Task: estimate the BLYP result for ordered Sc<sub>0.75</sub>Al<sub>0.25</sub>N (space group No. 12) (remark: doubtful: it includes the strain energy of another functional's geometry).
Answer: enthalpy of formation -1.92 eV atom⁻¹

Q: What does DFT-PBEsol give for LiMoO<sub>3</sub> (space group No. 167)?
A: The enthalpy of formation is -2.14 eV atom⁻¹.